{"formula": "Ta-doped Σ3 (111)[1-10] symmetric tilt grain boundary of fcc Ir", "case": "1 solute atom per 0.77 nm²", "xc": "DFT-PBEsol", "remark": "the same calculation in r2SCAN missed its lab check", "lowest segregation energy, referenced to a substitutional site in bulk Ir (negative values favour segregation) [eV]": -0.11}